DFT results

amorphous HfO2 film surface with an areal OH density of 6.7/nm², reaction O-H* + Hf(NMe2)4 → O-Hf(NMe2)3* + HNMe2 (Hf(NMe2)4 = tetrakis(dimethylamido)hafnium) at a full inhibitor layer of benzoic acid (bound by PhCOOH + OH* → C7H5O2* + H2O; 5.0 per nm²), surface cell area 1.19 nm²
functional: r²SCAN+rVV10
remark: not checked against measurements; from a constrained structure, not a true saddle; one patch of a glass that a learned potential made
energy of the transition state with respect to the separated reactants: 8.02 eV
reaction barrier from the adsorbed state: 8.76 eV
ΔE_TS, inhibited minus uninhibited surface, each at its best site: 10.08 eV

bare W(110), reaction MoCl5 → MoCl5* (between the inhibitors) at a full inhibitor layer of FC6H4NH2 (bound by FC6H4NH2 → C6H5NF* + ½ H2; 2.7 per nm²), 1.48 nm² cell
functional: rev-vdW-DF2//r²SCAN+rVV10
remark: not checked against measurements; its electronic state is in doubt; the inhibitors move aside, over an unknown barrier
energy of the adsorbed products relative to the separated reactants: -3.06 eV

amorphous SiO2 with 4.1 OH per nm², reaction O-H* + GaMe3 → O-GaMe2* + CH4 (GaMe3 = trimethylgallium) at a full inhibitor layer of (dimethylamino)trimethylsilane (bound by SiMe3(NMe2) + H* → SiC3H9* + C2H7N; 2.8 per nm²), 1.45 nm² cell, gas at 10 Pa
functional: transition-state theory on r²SCAN+rVV10
remark: not checked against measurements; one patch of a glass that a learned potential made; the slab has a lower form; with estimated vibrations
log₁₀ of the net reaction rate per surface site (s⁻¹) at 150 °C, side reactions ignored: -14.5
log₁₀ of the net reaction rate per surface site (s⁻¹) at 250 °C, side reactions ignored: -12.3
log₁₀ of the net reaction rate per surface site (s⁻¹) at 350 °C, side reactions ignored: -10.8

clean TiN (100) facet, tricarbonyl(trimethylenemethane)ruthenium adsorbed on a full inhibitor layer of dichlorodimethylsilane (bound by SiMe2Cl2 → SiC2H6Cl* + Cl*; 1.7 per nm²), less one molecule per cell,, surface cell area 1.78 nm²
functional: r²SCAN+rVV10
remark: not checked against measurements; its electronic state is in doubt
molecular adsorption energy (negative if bound): -1.14 eV

bare ruthenium(0001), reaction [C9H21NO3Si]H* + Ru(EtCp)2 → [C9H21NO3Si]Ru(EtCp)* + EtCpH (Ru(EtCp)2 = bis(ethylcyclopentadienyl)ruthenium) at a full inhibitor layer of (3-aminopropyl)triethoxysilane (bound by APTES → SiC9H22NO3* + ½ H2; 1.3 per nm²), 1.57 nm² surface unit cell, gas-phase pressure of 10 Pa
functional: transition-state theory on optB88-vdW//r²SCAN+rVV10
remark: not checked against measurements; from a constrained structure, not a true saddle; with estimated vibrations
log10 of the forward rate constant from the adsorbed state (s⁻¹) at 250 °C: -10.1